1. hexagonal LiAgC<sub>2</sub> (P-6m2), -1.5% biaxial strain in the (0001) plane: MACE-MPA-0 (machine-learned potential) volume per atom 17 Å³ per atom
2. Ni5AgIn9 (P31m): r²SCAN density of states N(E) averaged over approximately E<sub>F</sub> ± 0.4 eV 0.291 states/eV per atom
3. cubic Zr<sub>4</sub>Au<sub>4</sub>AlGa<sub>3</sub> (P-43m), +3% uniaxial strain along [001], other dimensions held: r²SCAN+SOC calculated band gap 0.6 eV
4. cubic bismuth monotelluride (Fm-3m), +1.5% biaxial strain in the (001) plane: r²SCAN density of states N(E) averaged over approximately E<sub>F</sub> ± 0.2 eV 0.802 states/eV per atom, average Fermi velocity 11.50 10⁵ m/s, strain energy E<sub>s</sub> 5.604 meV per atom, direction-averaged in-plane stress σ<sub>ip</sub> (positive for tension) 1.734 GPa
5. Na2Sn2O5 (C2/m): GGA-PBEsol effective mass of electrons 0.30 m_e
6. tetragonal Nb<sub>3</sub>Ni<sub>4</sub> (I4/mmm), +0.75% biaxial strain in the (110) plane: CHGNet 0.3.0 (machine-learned potential) strain energy E<sub>s</sub> 1.141 meV per atom, direction-averaged in-plane stress σ<sub>ip</sub> (positive for tension) 1.719 GPa
7. triclinic MgAuF<sub>5</sub> (P-1): GGA-PBEsol volume per atom 14 Å³ per atom
8. tetragonal RuCo<sub>2</sub>NiAl<sub>4</sub> (P4/mmm), +2.4% biaxial strain in the (100) plane: HSE calculated band gap 0.0 eV
9. InC4Se2F2 (P-1): r²SCAN+rVV10 density of states N(E) averaged over approximately E<sub>F</sub> ± 0.4 eV 0.084 states/eV per atom
10. In3GaAs4 (Amm2), +4.5% biaxial strain in the (001) plane: r²SCAN50 strain energy E<sub>s</sub> 45.83 meV per atom, direction-averaged in-plane stress σ<sub>ip</sub> (positive for tension) 5.436 GPa
11. orthorhombic calcium scandate (Pnma), +4.5% uniaxial strain along [010], other dimensions held: r²SCAN (remark: doubtful: two programs disagree under PBEsol) strain energy E<sub>s</sub> 23.23 meV per atom
12. tetragonal Ti<sub>2</sub>VSi<sub>2</sub> (P4/mbm): GGA-PBEsol reflectivity R(λ = 589 nm) 52.33 %, refractive index at 589 nm 3.488, extinction coefficient κ (λ = 589 nm) 3.021, refractive index at 193 nm 1.948, extinction coefficient κ (λ = 193 nm) 2.328
13. monoclinic FePd<sub>2</sub>Ni (P2/m), at 8 GPa: GGA-PBEsol total magnetic moment per atom 1.1 μB/atom
14. tetragonal CoPt<sub>2</sub>Ni<sub>9</sub> (P4/mmm), -1.6% uniaxial strain along [100]: SevenNet-0 (machine-learned potential) volume per atom 12 Å³ per atom
15. Li2CN2 (I4/mmm): GGA-PBEsol reciprocal of the direction-averaged inverse hole effective mass 1.107 m_e
16. monoclinic AgCu<sub>3</sub> (C2/m), +1.2% biaxial strain in the (001) plane: EAM (force field) volume per atom 13 Å³ per atom